{"compound": "Hf₂FeNi", "space_group": "P4/mmm, #123", "method": "r2SCAN with spin–orbit coupling", "orbital moments (spins along c, Hf) [μB]": -0.026, "orbital moments (spins along c, Ni) [μB]": 0.017, "orbital moments (spins along a, Hf) [μB]": -0.017}
{"compound": "La12ScSn3", "space_group": "P4/mmm", "method": "r2SCAN", "field gradient Vzz (Sc) [×10²¹ V/m²]": -0.41, "field gradient's asymmetry (Sc)": 0.00, "quadrupole coupling size (Sc) [MHz]": 2.19, "highest NQR line (Sc) [MHz]": 0.470}